Computed values

Within DD-r2SCAN, C on Si's site next to Mg on Si's site in 4H-SiC (P63mc) (in its lowest form at each charge) (remark: not checked against measurements) is found to have a lowest principal value of the elastic dipole (positive if it expands the crystal) (charge -1, Fermi level at the valence band top) of -6.9 eV, a middle principal value of the elastic dipole (positive if it expands the crystal) (charge -1, Fermi level at the valence band top) of -2.2 eV and a highest principal value of the elastic dipole (positive if it expands the crystal) (charge -1, Fermi level at the valence band top) of -0.7 eV.

C(O)–Cl(O) in α-alumina (R-3c) (lowest formation energy configuration for each q) was studied in r²SCAN (remark: not checked against measurements), where its lowest principal value of the elastic dipole (positive if it expands the crystal) (charge +1, Fermi level at the valence band top) equals 14.6 eV, its middle principal value of the elastic dipole (positive if it expands the crystal) (charge +1, Fermi level at the valence band top) equals 25.0 eV and its highest principal value of the elastic dipole (positive if it expands the crystal) (charge +1, Fermi level at the valence band top) equals 39.0 eV.